Simulation summary

When monoclinic Zn2Be2TeS3 (No. 6) is calculated with r²SCAN+SOC, the ΔH_f is -0.89 eV per atom. We ran MACE-MPA-0 (machine-learned potential) on In2Ge2Te7 (Fd-3m) and found that its ΔH_f is 0.07 eV per atom. We ran TM on tetragonal AgCa2Sr (No. 99) (remark: doubtful: it includes the strain energy of another functional's geometry) and found that its ΔH_f is -0.06 eV per atom. We ran PET-OMat-S (machine-learned potential) on tetragonal AlCu2LaMg (No. 119) and found that its ΔH_f is -0.26 eV per atom. When tetragonal Ga2Te5 (No. 87) is calculated with rSCAN (remark: doubtful: it includes the strain energy of another functional's geometry), the ΔH_f is -0.30 eV per atom. Experiment gives BaN2 (C2/c) a formation enthalpy of -172 kJ/mol. We ran PET-OMat-S (machine-learned potential) on monoclinic BaN2 (No. 15) and found that its ΔH_f is -0.57 eV per atom. When MnCo5Sb (P4/mmm) is calculated with PBEsol, the ΔH_f is 0.09 eV per atom. We ran WC on HgYOSe (C2) and found that its ΔH_f is -2.06 eV per atom. When orthorhombic NbZrN2 (No. 59) is calculated with r²SCAN+D3(BJ), the ΔH_f is -1.60 eV per atom. When CaLaPdCu (F-43m) is calculated with PBEsol, the ΔH_f is -0.38 eV per atom. We ran mBEEF on orthorhombic ordered In0.75Ga0.25Sb (No. 38) (remark: doubtful: it includes the strain energy of another functional's geometry) and found that its ΔH_f is -0.18 eV per atom. We ran r²SCAN on rhombohedral PdNi2Co (No. 166) and found that its ΔH_f is 0.06 eV per atom. We ran HSE06 on Cs2CdSnCl6 (Fm-3m) and found that its ΔH_f is -1.55 eV per atom. When trigonal In3Ir2 (No. 164) is calculated with RPA@r²SCAN, the ΔH_f is -0.20 eV per atom. When tetragonal SnMoS4 (No. 82) is calculated with PBEsol, the ΔH_f is -0.30 eV per atom. We ran AM05 on rhombohedral Zn3Hg2Be2Te7 (No. 160) (remark: doubtful: it includes the strain energy of another functional's geometry) and found that its ΔH_f is -0.26 eV per atom. We ran r²SCAN on Mg2Zn3S4Se (R3m) and found that its ΔH_f is -1.22 eV per atom. When cubic GaFe (No. 221) is calculated with RPA@PBEsol (remark: doubtful: it includes the strain energy of another functional's geometry), the ΔH_f is -0.08 eV per atom. We ran PBEsol on monoclinic Sn2Cd3Te5 (No. 12) and found that its ΔH_f is -0.28 eV per atom. When cubic Y2SrO4 (No. 227) is calculated with HSE06 (remark: doubtful: it includes the strain energy of another functional's geometry), the ΔH_f is -3.46 eV per atom. We ran r²SCAN on Ba2Sr2SSe3 (Pmmm) and found that its ΔH_f is -2.37 eV per atom. We ran PET-OMat-S (machine-learned potential) on monoclinic AlGaIn2Sb4 (No. 6) and found that its ΔH_f is -0.11 eV per atom. When tetragonal RhIr3Mo4 (No. 139) is calculated with BLYP (remark: doubtful: it includes the strain energy of another functional's geometry), the ΔH_f is -0.23 eV per atom. We ran vdW-DF3-opt2 on tetragonal RhZrTi2 (No. 123) and found that its ΔH_f is -0.42 eV per atom.